First-principles data

a-InZnO (In:Zn = 2:1), O atom (neighbours In at 2.13 Å (which has 6 O), In at 2.13 Å (4 O), In at 2.14 Å (6 O), In at 2.31 Å (6 O); 3.58 Å from the defect) at an O vacancy (charge +1; the missing O was bonded to 4 In; nearest metals In at 2.0 Å, In at 2.3 Å, In at 2.4 Å, In at 2.8 Å and Zn at 3.7 Å) by LAK on r2SCAN geometries (remark: not checked against measurements; a learned potential made the glass; the structure isn't a minimum in HSE06; it may ionize in a larger cell; this form is never the stable one in HSE06) → isotropic ¹⁷O hyperfine coupling -40.4 MHz, principal ¹⁷O hyperfine value (smallest in size) -33.7 MHz, principal ¹⁷O hyperfine value (middle in size) -34.0 MHz, principal ¹⁷O hyperfine value (largest in size) -53.4 MHz
γ-indium monoselenide (R3m), Zn in an interstitial position by DD-RSH-CAM → distance from the Zn atom to its nearest neighbour, Se (charge +2) 2.40 Å, distance from the Zn atom to its nearest neighbour, Se (charge +1) 2.68 Å, distance from the Zn atom to its nearest neighbour, Se (charge 0) 2.63 Å
wurtzite-type GaN with boron substituted on 16.7% of the cation sites, film orientation (0001), +3% biaxial strain, single quasi-random Ga40B8N48 supercell, lowest unconstrained path located for switching 48 formula units by r2SCAN+rVV10 → volume per cation site (at the transition state) 22.06 Å³, c/a ratio (at the transition state) 1.611, calculated band gap (at the transition state) 1.58 eV
gas-phase dissociation Al(CH2tBu)Cl2 → Al(CH2tBu)Cl + Cl by r2SCAN-D4//ωB97X-D3(BJ) (remark: not checked against measurements) → bond dissociation energy at 0 K 5.00 eV
rearranged form of bare monoclinic HfO2(001), after replacing 8.5 O per nm² by S, lateral cell area of 1.05 nm² by HSE06//r2SCAN+rVV10 (remark: a rebuilt layer, which a real surface needn't reach) → highest occupied level of the slab's upper half (relative to vacuum) -7.49 eV, lowest unoccupied level of the slab's upper half (relative to vacuum) -4.40 eV
the gas-phase oxidative addition Ir(CH2CHCH2)(CO)2 + SiH2Cl2 → Ir(CH2CHCH2)(SiH2Cl)Cl(CO)2 by transition-state theory with Eckart tunneling on r2SCAN-D4//ωB97X-D3(BJ) (remark: the same calculation in ωB97M-V missed its lab check on rates; may be far slower at low pressure) → log10 of the rate constant in cm³ molecule⁻¹ s⁻¹ (100 °C, high-pressure limit) -24.0, log10 of the rate constant in cm³ molecule⁻¹ s⁻¹ (200 °C, high-pressure limit) -22.2, log10 of the rate constant in cm³ molecule⁻¹ s⁻¹ (300 °C, high-pressure limit) -21.0, log10 of the rate constant in cm³ molecule⁻¹ s⁻¹ (400 °C, high-pressure limit) -20.2
gas-phase reaction SiCl3(OiPr) → SiCl3(OH) + propene by r2SCAN-D4//PBE0-D3(BJ) (remark: not checked against measurements) → reaction enthalpy at 298 K 71.5 kJ/mol
gas-phase protolysis MoO2Br2 + (CH3)2NNH2 → MoO2(CH3N(CH3)NH)Br + HBr by ωB97X-D3(BJ) → activation entropy at 298 K and 1 bar (from separated reactants, singlet path) -196.3 J/(mol K), zero-point contribution to the activation enthalpy (from separated reactants, singlet path) -1.9 kJ/mol
H-covered Si(111) at 11.7 H atoms/nm², starting from the clean (2×2) reconstruction with adatoms and rest atoms, removal of one surface atom as SiH2(g), lateral cell area of 1.53 nm² by RPBE//r2SCAN+rVV10 (remark: not checked against measurements; a rebuilt layer, which a real surface needn't reach; an upper bound) → removal energy (at the easiest site found, with any ligands taken from the surface) 2.43 eV
unimolecular decomposition of the free NClBr2 cation to Cl + NBr2⁺ by ωB97M-V//ωB97X-D3(BJ) (remark: not checked against measurements) → dissociation energy at 0 K 2.08 eV
the gas-phase reaction RhCp(C4H6) → Rh(C4H6) + Cp, C4H6: butadiene by PBE0-D3(BJ) (remark: not checked against measurements) → bond dissociation enthalpy at 298 K 427.1 kJ/mol, reaction entropy at 298 K and 1 bar 221 J/(mol K)
*SiHCH2CHCH2 → *SiCH2CHCH2 + *H on CoSi2(111) (Si-terminated) by rev-vdW-DF2 (remark: this method missed its lab check) → activation barrier from the adsorbed reactant 0.91 eV